According to HSE06 on r2SCAN geometries, an O atom (bonded to 1 In and 3 Zn at 1.96 to 2.18 Å) in amorphous InGaZnO$_{4}$ generated with a cooling rate of 3 K/ps (pristine structure from quench run 2) (remark: such values missed their lab check; a learned potential made the glass) has a ¹⁷O C_Q of -2.62 MHz.
According to DFT (r2SCAN), an O atom (bonded to 2 In and 1 Ga; 3.00 Å from the defect) at an O vacancy holding one H (charge +1; as H on metal; the missing O was bonded to 1 In and 2 Ga; nearest metals In at 1.9 Å, Ga at 2.4 Å, Ga at 2.7 Å, Zn at 3.2 Å and Zn at 3.3 Å) in amorphous In-Ga-Zn oxide (In:Ga:Zn = 2:1:1) (remark: such values missed their lab check; a learned potential made the glass) has a ¹⁷O C_Q of 5.99 MHz and a quadrupolar asymmetry parameter η$_{Q}$ of 0.22.